1. tetragonal AgInSe$_2$, (110) in-plane biaxial strain of +1%, no out-of-plane cell relaxation: r²SCAN strain energy E$_s$ 1.874 meV/atom, average in-plane normal stress (+ tensile, − compressive) 1.087 GPa
2. Tl$_4$SnSe$_8$ (space group R3m), -2.25% [0001] uniaxial strain: PET-OMAD-S+D3(BJ) (machine-learned potential) strain energy E$_s$ 2.101 meV/atom, uniaxial stress σ (positive in tension) -1.075 GPa
3. BaYb$_2$NiO$_5$ (space group Immm), +0.75% [001] uniaxial strain: PBEsol (remark: doubtful) strain energy E$_s$ 0.406 meV/atom, uniaxial stress σ (positive in tension) 1.515 GPa
4. Y$_3$Sc$_3$Al$_2$N$_8$ (space group R3m), +1.5% [1-100] uniaxial strain, lateral dimensions fixed: PET-OMAD-S (machine-learned potential) strain energy E$_s$ 2.854 meV/atom, uniaxial stress σ (positive in tension) 5.169 GPa
5. TiRh$_7$ (space group Fm-3m), +2% isotropic strain within the (110) plane: AM05 strain energy E$_s$ 19.13 meV/atom, average in-plane normal stress (+ tensile, − compressive) 10.99 GPa
6. Al$_5$InP$_2$As$_4$ (space group P3m1), +1% [1-100] uniaxial strain: PET-OMAD-S (machine-learned potential) strain energy E$_s$ 0.665 meV/atom, uniaxial stress σ (positive in tension) 0.938 GPa
7. KCN$_5$O$_2$ (space group Cc), -0.5% isotropic strain within the (001) plane: PBEsol strain energy E$_s$ 0.148 meV/atom, average in-plane normal stress (+ tensile, − compressive) -0.109 GPa
8. Pb2Zn2KRb3 (space group Pm), -1.5% (001) biaxial strain: PET-OMAD-S (machine-learned potential) strain energy E$_s$ 0.775 meV/atom, average in-plane normal stress (+ tensile, − compressive) -0.178 GPa
9. Mg$_3$P$_2$ (space group C2/m), -2.4% isotropic strain within the (001) plane: mBEEF strain energy E$_s$ 10.62 meV/atom, average in-plane normal stress (+ tensile, − compressive) -3.688 GPa
10. Mn3Pt4Ni4 (space group Immm), -1.5% biaxial strain in the (001) plane: SevenNet-l3i5 (machine-learned potential) (remark: not the ground state; doubtful: it relaxed to a cell whose proportions differ from the given one's by over 8%) strain energy E$_s$ 4.625 meV/atom, average in-plane normal stress (+ tensile, − compressive) -3.674 GPa
11. GeSiCSn (space group I212121), -1% uniaxial strain along [010]: PBEsol strain energy E$_s$ 0.780 meV/atom, uniaxial stress σ (positive in tension) -1.358 GPa
12. CsPbI$_3$ (space group Cmcm), +1.6% isotropic strain within the (001) plane: PET-OMAD-S (machine-learned potential) strain energy E$_s$ 1.207 meV/atom, average in-plane normal stress (+ tensile, − compressive) 0.264 GPa
13. GeSiO4 (space group I41md), -3% biaxial strain in the (001) plane: PBEsol+D3(BJ) strain energy E$_s$ 25.49 meV/atom, average in-plane normal stress (+ tensile, − compressive) -16.28 GPa
14. Pb$_3$SnSeTe$_2$S (space group Pmm2), -0.8% isotropic strain within the (001) plane: HSE06 (remark: doubtful: the cell may not be fully relaxed) strain energy E$_s$ 1.286 meV/atom
15. Hf$_3$TiC$_2$S$_2$ (space group P-3m1), -1.2% isotropic strain within the (0001) plane: PBEsol strain energy E$_s$ 4.935 meV/atom, average in-plane normal stress (+ tensile, − compressive) -4.695 GPa
16. SiO$_2$ (space group P6$_2$22), -1.6% [0001] uniaxial strain: PBEsol strain energy E$_s$ 1.072 meV/atom, uniaxial stress σ (positive in tension) -1.531 GPa